| Compound | System | Method | Remark | Result |
|---|---|---|---|---|
| amorphous HfO₂ surface with an OH density of 6.7 nm⁻² | reaction O-H* + GaMe3 → O-GaMe2* + CH4 (GaMe3 = trimethylgallium) at a full inhibitor layer of (dimethylamino)trimethylsilane (bound by SiMe3(NMe2) + H* → SiC3H9* + C2H7N; 2.5 per nm²), 1.19 nm² cell | r²SCAN+rVV10 | one patch of a glass that a learned potential made | reacting H-C distance at the transition state 1.38 Å; reacting Ga-O distance at the transition state 1.95 Å; reacting O-H distance at the transition state 1.26 Å; reacting Ga-C distance at the transition state 2.19 Å |
| clean W(110) surface | tris(cyclopentadienyl)lanthanum adsorbed on a full inhibitor layer of (dimethylamino)trimethylsilane (bound by SiMe3(NMe2) → SiC5H14N* + ½ H2; 2.0 per nm²), less one molecule per cell,, 1.48 nm² cell, gas at 10 Pa | transition-state theory on rev-vdW-DF2//r²SCAN+rVV10 | not checked against measurements; with estimated vibrations | log10 of the equilibrium fractional coverage by the intact molecule, ignoring reactions (250 °C) 0.0 |
| amorphous SiO₂ surface with an OH density of 4.1 nm⁻² | reaction O-H* + TiI4 → O-TiI3* + HI at a full inhibitor layer of (dimethylamino)trimethylsilane (bound by SiMe3(NMe2) + H* → SiC3H9* + C2H7N; 2.8 per nm²), less one molecule per cell,, 1.45 nm² cell | rev-vdW-DF2//r²SCAN+rVV10 | not checked against measurements; one patch of a glass that a learned potential made; the slab has a lower form | transition-state energy (relative to the separated reactants) 0.49 eV; activation barrier (from the adsorbed state) 1.00 eV; shift of the transition-state energy by the inhibitor (inhibited less uninhibited surface, each at its best site) 0.77 eV; reaction energy (from the separated reactants to the adsorbed products) 0.17 eV; reaction energy (from the separated reactants to the separated products) 0.25 eV |
| Ru(0001), with a quarter layer of O in hcp hollows (2×2) | reaction Ru(EtCp)2 → C14H17Ru* + H* (by C-H scission, with the H going to the surface's O; Ru(EtCp)2 = bis(ethylcyclopentadienyl)ruthenium) at a full inhibitor layer of aniline (bound by aniline → C6H6N* + ½ H2; 4.0 per nm²), less one molecule per cell,, 1.76 nm² cell, gas at 10 Pa | transition-state theory on r²SCAN+rVV10 | not checked against measurements; an unconfirmed saddle; the product can fall back, so it assumes a further step that takes 1 s; with estimated vibrations | log10 of the net rate per site in s⁻¹, ignoring competing reactions (150 °C) -12.7; log10 of the net rate per site in s⁻¹, ignoring competing reactions (250 °C) -13.0; log10 of the net rate per site in s⁻¹, ignoring competing reactions (350 °C) -13.1 |
| TiN(111), with a full layer of O in the places of the next N, and H on one O in three, carrying the product of O-H* + RuCpEt(CO)2 → O-RuEt(CO)2* + CpH | H2 adsorbed, 0.93 nm² cell | r²SCAN+rVV10 | not checked against measurements; the precursor's own reaction is doubtful | molecular adsorption energy (negative if bound) -0.11 eV |
| clean Cu(100) surface | reaction Ru(EtCp)2 → C14H17Ru* + H* (by C-H scission; Ru(EtCp)2 = bis(ethylcyclopentadienyl)ruthenium) at a full inhibitor layer of butanethiol (bound by BuSH → C4H9S* + ½ H2; 5.9 per nm²), less one molecule per cell,, 1.01 nm² cell | rev-vdW-DF2//r²SCAN+rVV10 | not checked against measurements; a higher saddle may lie on the way; the reference layer relaxed to a lower form | transition-state energy (relative to the separated reactants) 1.94 eV; shift of the transition-state energy by the inhibitor (inhibited less uninhibited surface, each at its best site) 1.66 eV |